Relaxed structures from a DFT study of As on Ga's site near the interface of Al2O3 on cation-terminated In0.5Ga0.5As(001)

They can include metastable forms and reference structures, such as a clean host or a free molecule. Learned potentials proposed many of the starting structures, and made any amorphous part.

A periodic cell (Al58As49Ga27H2In28O98, charge +2), relaxed in HSE06:
262
Lattice="11.849 0 0 0 11.7451 0 0.4268 0.5867 31.418" pbc="T T T"
In 0.491 0.11 0.028
In 6.522 5.609 0.006
Ga 9.102 3.126 0.074
O 7.845 10.561 0.12
Ga 2.655 3.288 0.21
In 11.433 6.595 0.261
In 6.136 0.044 0.445
Ga 2.921 9.163 0.83
Ga 8.963 9.258 0.813
As 4.401 4.718 1.519
As 7.653 1.798 1.647
As 10.269 4.707 1.663
As 1.698 1.65 1.827
As 7.542 7.437 1.752
As 1.551 7.467 1.823
As 10.554 10.769 1.849
As 4.434 10.617 2.012
In 0.083 3.229 3.083
In 5.949 3.255 3.057
Ga 9.037 0.361 3.183
Ga 3.126 6.082 3.164
Ga 8.903 6.063 3.248
In 6.003 8.937 3.255
In 0.086 9.12 3.281
Ga 3.025 0.341 3.399
As 1.71 4.637 4.624
As 7.644 10.531 4.595
As 4.5 1.802 4.726
As 10.337 1.838 4.68
As 7.53 4.605 4.711
As 4.348 7.588 4.732
As 10.323 7.591 4.687
As 1.674 10.536 4.799
In 6.027 0.177 6.096
In 0.085 0.379 6.131
Ga 3.071 3.232 6.142
In 0.128 6.133 6.093
Ga 8.912 9.057 6.104
Ga 9.01 3.247 6.157
In 5.987 6.132 6.152
Ga 3.03 9.07 6.214
As 7.595 1.715 7.64
As 1.711 1.767 7.626
As 4.416 4.673 7.643
As 10.355 4.708 7.616
As 1.653 7.604 7.645
As 7.592 7.616 7.619
As 4.415 10.555 7.635
As 10.339 10.569 7.618
Ga 3.054 0.285 9.09
As 8.978 0.268 9.113
In 11.958 3.24 9.054
Ga 3.044 6.142 9.093
Ga 8.986 6.166 9.074
In 5.98 9.061 9.068
In 11.934 9.069 9.148
In 5.987 3.229 9.159
As 10.368 1.724 10.581
As 4.389 1.753 10.579
As 1.653 4.713 10.578
As 7.616 4.721 10.553
As 4.43 7.581 10.582
As 10.346 7.586 10.583
As 1.683 10.562 10.552
As 7.594 10.558 10.578
Ga 3.021 3.25 12.018
Ga 8.932 3.266 12.046
Ga 3.017 9.045 11.988
In 6.023 0.376 12.074
In 6.042 6.155 12.099
In 11.949 6.16 12.116
Ga 9.021 9.035 12.066
In 11.97 11.95 12.118
As 4.413 10.513 13.361
As 1.638 1.843 13.489
As 7.625 1.831 13.526
As 10.368 4.646 13.544
As 4.413 4.667 13.498
As 10.322 10.499 13.53
As 7.642 7.617 13.572
As 1.67 7.667 13.565
Ga 3.079 0.293 14.759
Ga 8.995 0.308 14.93
In 5.993 9.162 14.927
Ga 3.059 6.139 14.956
In 5.955 3.224 15.051
In 11.928 3.239 15.138
Ga 9.025 6.089 15.078
In 11.823 9.006 15.109
As 1.617 10.726 16.221
As 4.51 1.477 16.346
As 7.463 10.781 16.327
As 4.511 7.577 16.388
As 10.379 1.602 16.51
As 7.648 4.571 16.53
As 1.774 4.724 16.5
As 10.399 7.442 16.691
Ga 2.914 9.072 17.426
Ga 8.773 9.119 17.512
Ga 3.08 2.917 17.652
In 6.425 6.462 17.82
In 0.434 0.504 18.04
Ga 8.876 2.828 18.029
O 1.531 8.03 18.151
In 6.102 0.4 18.322
In 0.551 6.201 18.352
O 7.383 8.182 18.387
O 1.624 2.142 18.587
O 7.861 1.502 18.934
O 4.353 3.346 18.944
H 9.641 3.747 19.018
O 2.845 10.034 19.09
O 8.776 10.171 19.117
O 3.375 6.026 19.517
O 4.36 0.716 19.595
Al 1.381 9.002 19.602
O 5.764 10.282 19.669
O 0.748 4.627 19.775
Al 4.587 4.846 19.803
O 6.074 5.845 19.787
Al 7.25 9.31 19.77
O 11.534 9.35 19.844
O 11.671 11.778 19.944
Al 1.179 2.961 20.089
Al 10.218 10.648 20.14
Al 4.069 10.804 20.156
O 11.827 6.961 20.46
Al 4.41 2.256 20.592
Al 8.045 1.481 20.766
O 11.491 2.507 20.819
O 6.307 2.212 20.9
O 2.304 8.328 20.946
Al 3.125 6.817 21.008
O 9.604 0.489 21.119
O 2.634 2.937 21.091
O 7.222 8.213 21.191
Al 0.488 5.518 21.262
Al 11.041 8.344 21.337
O 4.784 4.026 21.378
Al 6.229 6.716 21.364
O 9.617 9.53 21.398
O 8.603 3.1 21.498
Al 11.451 0.857 21.647
O 3.225 10.625 21.794
Al 10.328 3.289 21.947
Al 6.746 3.689 21.915
O 7.379 11.935 21.928
O 2.151 5.665 21.997
O 4.583 6.926 21.983
O 4.344 1.19 22.17
O 10.991 4.912 22.239
O 1.284 0.929 22.385
Al 3.099 4.086 22.443
O 6.965 5.439 22.351
O 9.934 7.39 22.463
Al 8.531 8.549 22.492
O 0.377 9.047 22.518
Al 2.193 9.253 22.469
Al 6.021 1.089 22.623
Al 9.015 11.493 22.813
Al 2.905 12.108 22.82
O 10.899 11.432 23.018
O 11.044 2.307 23.241
O 6.562 2.692 23.36
Al 10.312 6.037 23.497
O 1.638 3.748 23.608
O 2.92 8.098 23.625
O 4.192 4.756 23.696
O 8.586 9.958 23.66
Al 1.078 2.06 23.791
Al 3.842 6.56 23.805
O 7.636 7.686 23.827
Al 11.843 10.218 23.809
O 8.876 1.162 23.959
Al 7.312 5.985 24.04
O 1.829 10.328 24.056
O 8.984 5.177 24.239
O 6.208 0.462 24.386
O 2.831 1.286 24.357
O 11.79 6.361 24.438
Al 7.371 1.775 24.605
Al 1.22 5.111 24.726
O 5.314 6.805 24.739
Al 10.345 1.682 24.906
Al 8.21 8.938 25.091
Al 2.438 8.976 25.086
O 12.122 1.464 25.235
Al 5.07 4.665 25.242
O 6.832 4.783 25.242
O 11.06 9.554 25.233
O 2.669 5.938 25.252
O 6.39 9.547 25.402
O 9.509 7.561 25.542
Al 8.567 4.141 25.709
Al 11.44 7.771 25.697
O 10.268 3.359 25.781
Al 3.723 1.473 25.882
Al 5.43 8.159 25.893
Al 6.11 11.228 25.863
O 4.648 3.04 25.969
O 7.866 2.519 26.07
O 1.283 8.313 26.205
O 3.763 8.761 26.206
O 9.784 0.501 26.285
O 1.064 4.315 26.31
O 4.612 11.824 26.55
O 8.632 9.695 26.687
Al 10.322 10.504 26.691
Al 0.767 1.057 26.839
O 4.562 5.365 26.91
Al 2.65 5.112 27.015
O 11.17 6.575 27.048
Al 9.407 6.652 27.045
O 2.422 1.494 27.122
Al 11.45 3.672 27.083
O 6.601 7.475 27.088
O 12.124 11.184 27.056
O 6.976 12.054 27.218
O 8.755 5.042 27.253
Al 8.49 1.277 27.367
Al 2.633 8.102 27.584
Al 4.88 3.675 27.731
O 11.587 2.082 27.878
O 1.955 6.46 27.981
Al 7.671 8.831 28.026
Al 5.626 6.335 28.123
O 3.127 3.819 28.211
O 10.857 9.456 28.21
Al 5.435 12.137 28.346
Al 12.144 6.212 28.435
O 4.198 7.574 28.398
O 4.935 2.113 28.479
O 8.843 2.668 28.54
O 6.297 4.617 28.473
O 8.896 7.458 28.461
O 6.117 9.706 28.47
Al 0.392 10.425 28.607
Al 3.106 1.966 28.747
Al 8.038 4.217 28.709
O 11.774 4.504 28.682
O 1.988 9.537 28.676
O 9.24 12.056 28.834
O 3.738 11.916 29.143
Al 10.562 1.422 29.211
Al 10.025 8.47 29.445
Al 5.224 8.563 29.425
O 8.482 9.496 29.514
O 11.476 7.185 29.677
Al 3.054 10.48 29.741
O 11.768 11.783 29.711
O 6.188 7.099 29.76
Al 8.062 11.144 29.762
O 6.523 12.042 29.835
O 1.754 2.143 29.93
Al 0.648 3.534 30.003
O 8.326 4.738 30.442
O 10.9 2.683 30.566
O 4.199 9.382 30.576
H 4.167 3.26 30.689
O 1.482 4.632 31.085
O 10.455 8.772 31.187
O 2.163 10.783 31.231

A periodic cell (Al58As49Ga27H2In28O98, charge +1, net moment 1 μB), relaxed in HSE06:
262
Lattice="11.849 0 0 0 11.7451 0 0.4268 0.5867 31.418" pbc="T T T"
In 0.493 0.105 0.045
In 6.515 5.621 0.011
Ga 9.096 3.126 0.071
O 7.866 10.577 0.116
Ga 2.66 3.296 0.22
In 11.43 6.599 0.263
In 6.145 0.047 0.448
Ga 2.926 9.162 0.833
Ga 8.97 9.264 0.822
As 4.4 4.722 1.518
As 10.271 4.697 1.648
As 7.655 1.801 1.651
As 7.537 7.451 1.741
As 1.691 1.659 1.823
As 1.554 7.466 1.819
As 10.559 10.767 1.863
As 4.442 10.617 2.003
In 0.067 3.219 3.102
In 5.944 3.257 3.066
Ga 9.036 0.36 3.199
Ga 3.12 6.079 3.172
Ga 8.902 6.061 3.223
In 6.011 8.947 3.269
In 0.094 9.114 3.295
Ga 3.027 0.341 3.384
As 1.703 4.632 4.625
As 7.649 10.532 4.61
As 4.484 1.797 4.716
As 10.33 1.833 4.699
As 7.53 4.626 4.688
As 4.353 7.586 4.728
As 10.325 7.558 4.657
As 1.696 10.539 4.784
In 6.037 0.212 6.106
In 11.926 0.334 6.136
Ga 3.058 3.22 6.148
In 0.121 6.125 6.104
Ga 8.951 9.037 6.09
Ga 8.971 3.252 6.156
In 5.989 6.132 6.159
Ga 3.041 9.074 6.217
As 1.689 1.757 7.629
As 7.558 1.773 7.614
As 4.403 4.677 7.639
As 10.348 4.697 7.617
As 1.667 7.594 7.64
As 7.597 7.62 7.614
As 10.375 10.484 7.564
As 4.43 10.559 7.636
Ga 3.051 0.284 9.088
As 8.988 0.268 9.106
In 5.983 3.239 9.141
In 11.942 3.231 9.083
Ga 3.047 6.142 9.094
Ga 8.983 6.166 9.074
In 5.997 9.07 9.087
In 11.937 9.055 9.121
As 1.667 10.564 10.548
As 4.397 1.752 10.575
As 10.375 1.77 10.643
As 1.659 4.714 10.574
As 7.614 4.72 10.558
As 4.426 7.587 10.577
As 10.345 7.589 10.583
As 7.588 10.529 10.619
Ga 3.026 3.246 12.012
Ga 3.011 9.054 11.98
In 11.963 0.233 12.113
In 6.03 0.357 12.065
Ga 8.955 3.283 12.058
In 6.043 6.163 12.091
In 11.947 6.159 12.106
Ga 8.999 9.03 12.068
As 4.403 10.52 13.366
As 1.651 1.839 13.499
As 7.625 1.835 13.52
As 4.416 4.67 13.495
As 10.321 10.5 13.523
As 10.367 4.668 13.567
As 7.646 7.605 13.591
As 1.668 7.667 13.561
Ga 3.08 0.292 14.768
Ga 8.994 0.31 14.918
Ga 3.058 6.14 14.948
In 5.991 9.163 14.914
In 5.961 3.222 15.037
In 11.933 3.24 15.127
Ga 9.024 6.091 15.092
In 11.819 9.011 15.094
As 1.611 10.726 16.226
As 4.512 1.485 16.349
As 7.462 10.781 16.323
As 4.508 7.582 16.385
As 10.375 1.608 16.505
As 7.643 4.568 16.538
As 1.773 4.728 16.5
As 10.398 7.454 16.696
Ga 2.91 9.072 17.423
Ga 8.769 9.124 17.511
Ga 3.079 2.924 17.648
In 6.419 6.465 17.814
In 0.426 0.513 18.031
Ga 8.873 2.835 18.023
O 1.534 8.025 18.158
In 6.1 0.406 18.306
In 0.526 6.207 18.333
O 7.384 8.182 18.391
O 1.625 2.144 18.588
O 7.858 1.506 18.935
O 4.35 3.349 18.95
H 9.642 3.739 19.024
O 2.844 10.033 19.094
O 8.772 10.173 19.123
O 3.382 6.03 19.52
O 4.361 0.717 19.599
Al 1.381 9.003 19.601
O 5.759 10.279 19.673
O 0.744 4.635 19.771
Al 4.591 4.85 19.802
O 6.078 5.847 19.79
Al 7.245 9.312 19.767
O 11.536 9.355 19.849
O 11.669 11.782 19.943
Al 1.177 2.97 20.083
Al 10.217 10.651 20.137
Al 4.069 10.806 20.153
O 11.822 6.968 20.464
Al 4.407 2.26 20.587
Al 8.044 1.486 20.761
O 11.493 2.512 20.822
O 6.306 2.217 20.903
Al 3.124 6.821 21.007
O 2.301 8.331 20.95
O 9.603 0.496 21.118
O 2.631 2.943 21.092
O 7.222 8.218 21.193
Al 0.486 5.524 21.257
Al 11.041 8.349 21.338
O 4.784 4.031 21.381
Al 6.228 6.72 21.363
O 9.619 9.538 21.404
O 8.601 3.105 21.5
Al 11.452 0.858 21.637
O 3.225 10.63 21.797
Al 10.328 3.293 21.947
Al 6.744 3.694 21.915
O 7.379 11.94 21.926
O 2.15 5.669 21.997
O 4.583 6.932 21.985
O 4.342 1.2 22.171
O 10.989 4.917 22.238
O 1.282 0.933 22.384
Al 3.098 4.091 22.441
O 6.963 5.444 22.353
O 9.932 7.396 22.465
Al 8.529 8.555 22.492
O 0.375 9.051 22.522
Al 2.192 9.258 22.47
Al 6.02 1.097 22.617
Al 9.015 11.497 22.808
Al 2.905 12.116 22.817
O 10.9 11.438 23.016
O 11.043 2.317 23.246
O 6.561 2.698 23.36
Al 10.31 6.041 23.495
O 1.637 3.752 23.607
O 2.918 8.104 23.627
O 4.189 4.761 23.696
O 8.584 9.964 23.659
Al 1.074 2.065 23.788
Al 3.841 6.565 23.805
O 7.636 7.691 23.828
Al 11.841 10.224 23.81
O 8.877 1.164 23.954
Al 7.309 5.991 24.041
O 1.825 10.332 24.059
O 8.982 5.183 24.241
O 6.208 0.466 24.381
O 2.829 1.289 24.356
O 11.787 6.365 24.438
Al 7.373 1.777 24.599
Al 1.217 5.114 24.725
O 5.313 6.814 24.736
Al 10.343 1.687 24.906
Al 8.208 8.944 25.09
Al 2.434 8.979 25.087
O 12.121 1.465 25.233
Al 5.068 4.665 25.241
O 6.829 4.789 25.242
O 2.663 5.945 25.249
O 11.057 9.559 25.233
O 6.388 9.552 25.398
O 9.507 7.567 25.544
Al 8.565 4.146 25.711
Al 11.435 7.774 25.699
O 10.267 3.365 25.784
Al 3.724 1.474 25.88
Al 5.428 8.165 25.892
Al 6.113 11.233 25.86
O 4.648 3.04 25.965
O 7.867 2.523 26.06
O 1.279 8.316 26.205
O 3.759 8.765 26.205
O 9.782 0.506 26.282
O 1.063 4.316 26.307
O 4.612 11.825 26.544
O 8.628 9.702 26.684
Al 10.319 10.51 26.69
Al 0.768 1.057 26.836
O 4.558 5.367 26.903
Al 2.647 5.114 27.013
O 11.167 6.576 27.048
Al 9.404 6.657 27.046
O 2.423 1.494 27.119
Al 11.45 3.672 27.085
O 6.599 7.478 27.082
O 12.124 11.185 27.055
O 6.979 12.059 27.213
O 8.746 5.051 27.252
Al 8.49 1.288 27.369
Al 2.631 8.102 27.583
Al 4.876 3.676 27.729
O 11.584 2.078 27.872
O 1.95 6.461 27.978
Al 7.665 8.84 28.023
Al 5.623 6.338 28.12
O 3.126 3.819 28.204
O 10.854 9.459 28.205
Al 5.439 12.134 28.347
Al 12.139 6.211 28.437
O 4.195 7.572 28.393
O 4.935 2.112 28.473
O 8.809 2.677 28.532
O 6.286 4.623 28.47
O 8.892 7.467 28.459
O 6.103 9.707 28.452
Al 0.395 10.42 28.604
Al 3.105 1.965 28.748
Al 8.026 4.226 28.711
O 11.774 4.502 28.68
O 1.99 9.536 28.673
O 9.253 12.066 28.831
O 3.74 11.914 29.138
Al 10.593 1.403 29.22
Al 10.021 8.477 29.445
Al 5.221 8.565 29.418
O 8.476 9.508 29.505
O 11.471 7.189 29.674
Al 3.055 10.481 29.742
O 11.78 11.772 29.713
O 6.189 7.105 29.752
Al 8.078 11.158 29.766
O 6.531 12.041 29.831
O 1.746 2.136 29.918
Al 0.651 3.533 30.006
O 8.32 4.745 30.438
O 10.9 2.678 30.557
O 4.199 9.381 30.57
H 4.155 3.253 30.685
O 1.491 4.636 31.072
O 10.456 8.783 31.18
O 2.166 10.782 31.23

A periodic cell (Al58As49Ga27H2In28O98), relaxed in HSE06:
262
Lattice="11.849 0 0 0 11.7451 0 0.4268 0.5867 31.418" pbc="T T T"
In 6.51 5.629 0.015
In 0.504 0.092 0.071
Ga 9.088 3.116 0.059
O 7.891 10.587 0.115
Ga 2.669 3.296 0.228
In 11.427 6.597 0.265
In 6.156 0.043 0.452
Ga 2.937 9.151 0.837
Ga 8.978 9.262 0.832
As 4.402 4.718 1.516
As 10.276 4.673 1.623
As 7.659 1.799 1.652
As 7.536 7.455 1.732
As 1.692 1.662 1.824
As 1.56 7.456 1.811
As 10.568 10.757 1.877
As 4.454 10.609 1.995
In 0.055 3.203 3.121
In 5.939 3.25 3.077
Ga 9.038 0.354 3.212
Ga 8.904 6.036 3.19
Ga 3.118 6.069 3.178
In 6.021 8.949 3.281
In 0.106 9.098 3.309
Ga 3.035 0.334 3.374
As 1.7 4.619 4.626
As 10.333 7.502 4.613
As 7.659 10.524 4.619
As 4.476 1.785 4.713
As 10.328 1.818 4.718
As 7.534 4.63 4.67
As 4.361 7.576 4.723
As 1.719 10.534 4.769
In 6.054 0.232 6.119
In 11.913 0.271 6.145
In 0.12 6.111 6.114
Ga 8.996 8.991 6.053
Ga 3.045 3.201 6.158
Ga 8.943 3.245 6.162
In 5.994 6.121 6.165
Ga 3.054 9.07 6.217
As 10.384 10.392 7.506
As 1.66 1.742 7.632
As 7.54 1.8 7.615
As 4.395 4.67 7.636
As 10.345 4.684 7.622
As 1.685 7.579 7.634
As 7.604 7.619 7.601
As 4.441 10.56 7.635
Ga 3.046 0.282 9.085
As 9.027 0.28 9.099
In 5.986 3.244 9.13
In 11.926 3.219 9.121
Ga 3.06 6.143 9.092
Ga 8.983 6.166 9.072
In 11.938 9.044 9.081
In 6.023 9.084 9.095
As 1.644 10.57 10.539
As 4.402 1.753 10.572
As 1.67 4.72 10.568
As 7.615 4.727 10.564
As 4.429 7.602 10.568
As 10.348 7.596 10.579
As 7.598 10.531 10.63
As 10.366 1.829 10.716
Ga 3.032 3.25 12.007
Ga 3.007 9.072 11.966
In 11.958 0.274 12.106
In 6.045 0.352 12.051
Ga 8.981 3.327 12.088
In 6.046 6.182 12.082
In 11.949 6.163 12.094
Ga 8.99 9.04 12.059
As 4.4 10.536 13.363
As 1.668 1.843 13.509
As 7.629 1.848 13.515
As 4.424 4.681 13.491
As 10.325 10.511 13.515
As 10.372 4.709 13.601
As 7.655 7.61 13.6
As 1.671 7.675 13.554
Ga 3.088 0.297 14.771
Ga 8.994 0.319 14.906
Ga 3.061 6.148 14.938
In 5.991 9.172 14.897
In 5.97 3.229 15.026
In 11.939 3.247 15.116
Ga 9.027 6.117 15.111
In 11.819 9.021 15.078
As 1.611 10.731 16.226
As 7.462 10.787 16.318
As 4.518 1.499 16.351
As 4.51 7.594 16.379
As 10.375 1.62 16.501
As 7.644 4.575 16.544
As 1.777 4.735 16.497
As 10.402 7.478 16.707
Ga 2.909 9.078 17.418
Ga 8.767 9.137 17.51
Ga 3.081 2.934 17.642
In 6.417 6.475 17.806
In 0.423 0.523 18.018
Ga 8.873 2.848 18.016
O 1.542 8.025 18.164
In 6.102 0.416 18.288
In 0.516 6.213 18.317
O 7.387 8.187 18.395
O 1.628 2.149 18.589
O 7.86 1.515 18.934
O 4.35 3.354 18.953
H 9.644 3.738 19.033
O 2.845 10.039 19.096
O 8.771 10.182 19.129
O 3.388 6.035 19.523
O 4.366 0.722 19.603
Al 1.385 9.008 19.599
O 5.756 10.278 19.679
O 0.744 4.644 19.768
Al 4.597 4.856 19.8
O 6.083 5.853 19.791
Al 7.243 9.318 19.765
O 11.54 9.362 19.853
O 11.671 11.788 19.938
Al 1.179 2.979 20.077
Al 10.221 10.656 20.133
Al 4.072 10.81 20.149
O 11.822 6.976 20.47
Al 4.408 2.267 20.581
Al 8.047 1.492 20.754
O 11.499 2.518 20.825
O 6.308 2.225 20.904
Al 3.126 6.826 21.006
O 2.304 8.338 20.952
O 9.608 0.504 21.117
O 2.631 2.949 21.091
O 7.225 8.224 21.196
Al 0.486 5.531 21.253
Al 11.045 8.356 21.339
O 4.785 4.038 21.381
Al 6.23 6.726 21.361
O 9.625 9.549 21.408
O 8.604 3.111 21.502
Al 11.458 0.858 21.626
O 3.227 10.638 21.8
Al 10.331 3.297 21.947
Al 6.748 3.702 21.913
O 7.383 11.947 21.922
O 2.15 5.675 21.996
O 4.584 6.937 21.986
O 4.344 1.213 22.172
O 10.989 4.923 22.237
O 1.284 0.939 22.382
Al 3.1 4.096 22.436
O 6.964 5.452 22.355
O 9.933 7.403 22.466
Al 8.532 8.561 22.49
O 0.379 9.055 22.525
Al 2.195 9.265 22.47
Al 6.024 1.105 22.608
Al 9.022 11.5 22.799
Al 2.909 12.126 22.812
O 10.907 11.444 23.011
O 11.045 2.33 23.253
O 6.564 2.704 23.358
Al 10.308 6.045 23.494
O 1.64 3.756 23.606
O 2.921 8.109 23.626
O 4.189 4.764 23.697
O 8.588 9.971 23.658
Al 1.071 2.071 23.785
Al 3.844 6.57 23.803
O 7.642 7.698 23.828
Al 11.843 10.229 23.809
O 8.885 1.165 23.948
Al 7.301 6.001 24.045
O 1.826 10.334 24.063
O 8.979 5.191 24.244
O 6.213 0.469 24.374
O 2.831 1.291 24.356
O 11.785 6.368 24.438
Al 7.38 1.777 24.589
Al 1.216 5.118 24.721
O 5.32 6.825 24.725
Al 10.344 1.692 24.908
Al 8.212 8.95 25.087
Al 2.433 8.981 25.087
O 12.123 1.465 25.231
Al 5.069 4.653 25.238
O 6.826 4.793 25.241
O 2.66 5.952 25.243
O 11.059 9.564 25.231
O 6.391 9.558 25.392
O 9.511 7.574 25.546
Al 8.564 4.152 25.712
Al 11.434 7.777 25.701
O 10.269 3.37 25.79
Al 3.728 1.47 25.88
Al 5.431 8.172 25.888
Al 6.121 11.239 25.856
O 7.872 2.526 26.044
O 4.652 3.035 25.962
O 1.278 8.319 26.205
O 3.76 8.764 26.203
O 9.784 0.511 26.281
O 1.065 4.315 26.302
O 4.618 11.823 26.539
O 8.629 9.709 26.68
Al 10.319 10.515 26.688
Al 0.775 1.054 26.831
O 4.553 5.366 26.891
Al 2.647 5.113 27.009
O 11.167 6.573 27.047
Al 9.404 6.662 27.048
O 2.428 1.49 27.118
Al 11.455 3.669 27.088
O 6.6 7.479 27.075
O 12.129 11.184 27.054
O 8.735 5.062 27.25
O 6.986 12.063 27.209
Al 8.492 1.304 27.373
Al 2.634 8.098 27.582
Al 4.873 3.675 27.729
O 11.587 2.07 27.868
O 1.949 6.459 27.973
Al 7.664 8.849 28.02
Al 5.62 6.342 28.114
O 3.125 3.817 28.198
O 10.857 9.457 28.197
Al 5.45 12.13 28.35
Al 12.139 6.208 28.439
O 4.196 7.567 28.389
O 6.094 9.708 28.434
O 4.937 2.108 28.467
O 8.752 2.689 28.521
O 6.27 4.633 28.468
O 8.891 7.477 28.456
Al 0.407 10.405 28.597
Al 8.007 4.24 28.712
O 11.779 4.497 28.68
O 2.001 9.531 28.669
Al 3.109 1.96 28.751
O 9.275 12.082 28.832
O 3.748 11.909 29.136
Al 10.647 1.365 29.233
Al 10.021 8.482 29.444
Al 5.224 8.565 29.411
O 8.479 9.524 29.492
O 6.197 7.111 29.741
O 11.472 7.192 29.67
Al 3.062 10.479 29.746
O 11.808 11.747 29.718
Al 8.101 11.175 29.772
O 6.544 12.037 29.828
O 1.741 2.123 29.907
Al 0.656 3.526 30.01
O 8.313 4.753 30.434
O 10.905 2.662 30.543
O 4.206 9.376 30.565
H 4.143 3.235 30.678
O 1.502 4.634 31.06
O 10.459 8.787 31.173
O 2.177 10.774 31.233
